Calculated properties

trigonal hafnium zirconium tin sulfide Hf2ZrSn2S10 (P-3m1) was studied in r2SCAN (remark: doubtful: it includes the strain energy of another functional's geometry), where its formation energy equals -1.30 eV per atom.

Within mBEEF, monoclinic strontium gallium tantalum sulfide SrGaTaS5 (C2/c) is found to have a formation energy of -1.20 eV per atom.

Within LDA, hexagonal Pb3S2Te (P63mc) (remark: doubtful: it includes the strain energy of another functional's geometry) is found to have a formation energy of -0.30 eV per atom.

Within rVV10, trigonal TiW3S7Te (P3m1) is found to have a formation energy of -0.85 eV per atom.

Within PBEsol+SOC, monoclinic barium strontium sulfide BaSr2S3 (C2/c) is found to have a formation energy of -2.18 eV per atom.

Within MS2, orthorhombic chromium molybdenum boride CrMoB2 (Amm2) (remark: doubtful: it includes the strain energy of another functional's geometry) is found to have a formation energy of -0.38 eV per atom.

Within PBEsol, PbZn3SSe3 (P3m1) is found to have a formation energy of -0.54 eV per atom.

Within HSE06, rhombohedral intermetallic Sr2PtCd (R3m) is found to have a formation energy of -0.54 eV per atom.

MnFePd3Ni3 (C2/m) was studied in LDA (remark: doubtful: it includes the strain energy of another functional's geometry), where its formation energy equals 0.01 eV per atom.

monoclinic Hf2CN (C2/m) was studied in LDA (remark: doubtful: it includes the strain energy of another functional's geometry), where its formation energy equals -1.80 eV per atom.

orthorhombic intermetallic TiTaMo5 (Fmm2) was studied in PBEsol, where its formation energy equals -0.06 eV per atom.

Within MACE-MPA-0 (machine-learned potential), tetragonal intermetallic Ni6IrCo (P4/mmm) is found to have a formation energy of 0.03 eV per atom.

rhombohedral LaTlSeTe (R3m) was studied in TPSS, where its formation energy equals -1.32 eV per atom.

monoclinic intermetallic Fe3Pb4 (C2/m) was studied in PET-OMat-S (machine-learned potential), where its formation energy equals 0.35 eV per atom.

cubic iron germanide Fe7Ge (Fm-3m) was studied in SCAN+rVV10 (remark: doubtful: it includes the strain energy of another functional's geometry), where its formation energy equals -0.03 eV per atom.

TeS2 (P212121) was studied in r2SCAN (remark: doubtful: it includes the strain energy of another functional's geometry), where its formation energy equals 0.11 eV per atom.